Calculated properties

According to DFT-r2SCAN, Ti3VC2P2 (P-3m1) (+3.6% uniaxial strain along [0001], other dimensions held) has a calculated energy band gap of 0.00 eV.

At the DFT-HSE06 level, Sc5RuAu4 (P4/mmm) shows a calculated energy band gap of 0.00 eV.

According to DFT-HSE06, YZnIn (P-6m2) has a calculated energy band gap of 0.00 eV.

At the SG4 level, HfMo6P4 (P-6m2) shows a calculated energy band gap of 0.00 eV.

At the optB88-vdW level, Ba6Au3Sb2As (C2/m) (Immm ordered phase) (remark: doubtful: the k-points may have missed a band edge, or a crossing of bands) shows a calculated energy band gap of 0.54 eV.

According to DFT (LDA), Ba2SrCdTe4 (Imma) (ordering with Imma symmetry, 62% of pairs unlike) has a calculated energy band gap of 0.65 eV.

At the vdW-DF2 level, PbGeSi3 (Imm2) (keeping the SnGeSi3 lattice) (remark: doubtful: the gap is so narrow that the bands may be crossed or inverted) shows a calculated energy band gap of 0.11 eV.

According to HSE03, Ir2B3 (P63/mmc) has a calculated energy band gap of 0.00 eV.

At the DFT-HSE06 level, Cr4Zn2CAs (P-3m1) (remark: doubtful: the cell isn't fully relaxed) shows a calculated energy band gap of 0.00 eV.

According to vdW-DF-C09, ZrSnSe2S2 (P-4) (under biaxial strain of +2.4% in the (110) plane) has a calculated energy band gap of 0.54 eV.

At the mTASK level, Li4CuBr5 (R3m) shows a calculated energy band gap of 3.11 eV.

According to AM05, Ag2GeSTe2 (Cmc21) (ε_[100] = -0.8%, uniaxial) has a calculated energy band gap of 0.00 eV.